hexagonal Ti$_{6}$PdBi$_{2}$ (space group #189) by r2SCAN -> NN Ti–Pd separation 2.55 angstrom, NN Ti–Bi separation 2.87 angstrom
C₁₅H₈BrNS₂ (space group #2) by r2SCAN+rVV10 -> NN C–H separation 1.08 angstrom, NN C–N separation 1.31 angstrom, nearest-neighbour C–C distance 1.38 angstrom, NN C–S separation 1.70 angstrom, NN C–Br separation 1.90 angstrom
orthorhombic WCrAl (space group #62) by r2SCAN -> NN Cr–Al separation 2.61 angstrom, NN W–Cr separation 2.61 angstrom
orthorhombic Ir$_{2}$AuZn$_{8}$ (space group #65) by r2SCAN -> NN Ir–Zn separation 2.44 angstrom, NN Au–Zn separation 2.55 angstrom, nearest-neighbour Zn–Zn distance 2.58 angstrom
LaNi2Ir3 (space group P6/mmm) by r2SCAN -> NN Ni–Ir separation 2.53 angstrom, NN La–Ni separation 3.05 angstrom
triclinic NaLi$_{2}$PuCl$_{8}$ (space group #2) by r2SCAN+U -> NN Li–Cl separation 2.29 angstrom, NN Pu–Cl separation 2.50 angstrom, NN Na–Cl separation 2.67 angstrom
orthorhombic AuGaTe$_{2}$ (space group #33) by r2SCAN+rVV10 -> NN Ga–Te separation 2.62 angstrom, NN Au–Te separation 2.68 angstrom
trigonal NiHfTeO$_{6}$ (space group #163) by r2SCAN+U -> NN Te–O separation 1.93 angstrom, NN Hf–O separation 2.08 angstrom, NN Ni–O separation 2.16 angstrom